Fm-3m GeTe(100) on Immm Li2PdO2(001) / r2SCAN+rVV10 / work of separation: 0.424 J/m² / shortest distance across the interface: 3.03 Å / interface dipole Δ: 0.349 eV
MgBr2 (0001)/Ca2GeO4 (100) stack / r2SCAN+rVV10 / work of separation: 0.242 J/m² / shortest distance across the interface: 3.00 Å / interface dipole Δ: 0.179 eV
WC (10-10)/TiSi (110) stack / r2SCAN+rVV10 / work of separation: 3.49 J/m² / shortest distance across the interface: 1.86 Å / work function of WC minus that of TiSi: 1.39 eV
Sr (10-11)/Na (100) stack / r2SCAN+rVV10 / work of separation: 0.593 J/m² / shortest distance across the interface: 3.69 Å / work function of Sr minus that of Na: -0.0744 eV
Fm-3m SrF2(111) on Pnma BaCO3(100) / r2SCAN+rVV10 / work of separation: 0.477 J/m² / shortest distance across the interface: 2.55 Å / interface dipole Δ: 0.438 eV
P63/mmc GaS(0001) on P63/mmc BN(0001) / r2SCAN+rVV10 / work of separation: 0.280 J/m² / shortest distance across the interface: 3.40 Å / interface dipole Δ: 0.182 eV
SrF2 (111)/BaSiF6 (11-20) stack / r2SCAN+rVV10 / work of separation: 0.423 J/m² / shortest distance across the interface: 2.58 Å / interface dipole Δ: -0.199 eV
ZrC (100)/Nb5Ge3 (110) stack / r2SCAN+rVV10 / work of separation: 2.81 J/m² / shortest distance across the interface: 2.14 Å / work function of ZrC minus that of Nb5Ge3: 0.186 eV
CuInSe2 (110)/GaAs (110) stack / r2SCAN+rVV10 / work of separation: 1.35 J/m² / shortest distance across the interface: 2.33 Å / interface dipole Δ: 0.0986 eV
Ru (0001)/ZnF2 (101) stack / r2SCAN+rVV10 (remark: this method failed a lab check: work of separation) / work of separation: 1.19 J/m²
NaF (100)/AgTcO4 (001) stack / r2SCAN+rVV10 / work of separation: 0.284 J/m² / shortest distance across the interface: 2.30 Å / interface dipole Δ: -1.06 eV
AlPO4 (0001)/AcBr3 (10-10) stack / r2SCAN+rVV10 / work of separation: 0.952 J/m² / shortest distance across the interface: 2.30 Å / interface dipole Δ: 0.787 eV
hexagonal MoTe2 (0001)/tetragonal HfO2 (101) stack / r2SCAN+rVV10 / work of separation: 0.525 J/m² / shortest distance across the interface: 3.25 Å / interface dipole Δ: -0.590 eV
Cu2HgSiTe4 (001)/BeSe (110) stack / r2SCAN+rVV10 / work of separation: 0.207 J/m² / shortest distance across the interface: 2.60 Å / interface dipole Δ: 0.368 eV
Fe (111)/CaO2H2 (0001) stack / r2SCAN+rVV10 (remark: this method failed a lab check: work of separation) / work of separation: 1.01 J/m²
CuInS2 (110)/GaP (110) stack / r2SCAN+rVV10 / work of separation: 1.68 J/m² / shortest distance across the interface: 2.23 Å / interface dipole Δ: -0.00354 eV
P4/nmm LaOCl(001) on I-4 Cu2ZnGeTe4(001) / r2SCAN+rVV10 / work of separation: 0.436 J/m² / shortest distance across the interface: 2.43 Å / interface dipole Δ: -0.00870 eV
Ta (100)/AlGaN2 (010) [wurtzite (10-10)] stack / r2SCAN+rVV10 (remark: this method failed a lab check: work of separation) / work of separation: 3.10 J/m²
Bi3Se4 (0001)/HfSe2 (0001) stack / r2SCAN+rVV10 (remark: this method failed a lab check: work of separation) / work of separation: 0.234 J/m²
TbHg (100)/SrO (100) stack / r2SCAN+rVV10 (remark: this method failed a lab check: work of separation) / work of separation: 1.64 J/m²
Ti2GaN (0001)/WSe2 (0001) stack / r2SCAN+rVV10 (remark: this method failed a lab check: work of separation) / work of separation: 1.59 J/m²
Fe (100)/MgSb2O6 (001) stack / r2SCAN+rVV10 (remark: this method failed a lab check: work of separation) / work of separation: 3.33 J/m²
hexagonal BN (0001)/BaMg2Bi2 (0001) stack / r2SCAN+rVV10 / work of separation: 0.330 J/m² / shortest distance across the interface: 2.89 Å / interface dipole Δ: -0.961 eV
LiBr (100)/SrTiN2 (001) stack, coincidence cell 2 / r2SCAN+rVV10 / work of separation: 0.393 J/m² / shortest distance across the interface: 1.98 Å / interface dipole Δ: 0.842 eV
ZnGa2O4 (111)/Rb2Se (111) stack / r2SCAN+rVV10 / work of separation: 1.77 J/m² / shortest distance across the interface: 2.29 Å / interface dipole Δ: 1.96 eV
KPrTe2 (0001)/InSe (0001) [P6_3/mmc] stack / r2SCAN+rVV10 / work of separation: 0.201 J/m² / shortest distance across the interface: 3.18 Å / interface dipole Δ: -1.69 eV
Cr(110) on MgF2(101) (rutile structure) / r2SCAN+rVV10 (remark: this method failed a lab check: a work of adhesion's change between two substrates) / work of separation: 0.790 J/m² / adhesion work (no more than twice the surface energy of the metal): 0.791 J/m² / wetting angle: 138 degrees
Fm-3m Pd(111) on I4/mmm Pt2Si(101), fit 4 / r2SCAN+rVV10 / work of separation: 3.00 J/m² / shortest distance across the interface: 2.47 Å / work function of Pd minus that of Pt2Si: 0.350 eV
AlF3 (0001)/LaCuOSe (101) stack / r2SCAN+rVV10 / work of separation: 1.11 J/m² / shortest distance across the interface: 1.77 Å / interface dipole Δ: 2.97 eV
hexagonal CdS (10-10)/RbLuS2 (10-14) stack, coincidence cell 3 / r2SCAN+rVV10 / work of separation: 0.553 J/m² / shortest distance across the interface: 2.55 Å / interface dipole Δ: 1.19 eV
SrF2 (111)/MgCl2 (0001) stack / r2SCAN+rVV10 / work of separation: 0.181 J/m² / shortest distance across the interface: 3.05 Å / interface dipole Δ: 0.282 eV
Fm-3m CaF2(110) on Pnma Ca3SiO(100) / r2SCAN+rVV10 / work of separation: 1.14 J/m² / shortest distance across the interface: 2.21 Å / interface dipole Δ: -0.790 eV